Computed values

Crystal	Symmetry	Theory	Formation energy per atom [eV per atom]
trigonal Hg3Mo8Se16	#164	r²SCAN+rVV10	-0.6
cubic BiIn3O6	#206	r2SCAN	-1.6